First-principles data

Calculations on the (110) face of monoclinic Ga$_2$NAs (space group C2/m, no. 12) (d$_{slab}$ = 10.2 Å) with DFT-PBE yield a work function of 4.36 eV.